Calculated properties

[rVV10+SOC] UWO4F4, freestanding sheet (remark: doubtful: the cell and its end members may not have kept one structure): energy of mixing from UO2F2 and WO2F2 as such sheets = 9.806 meV/atom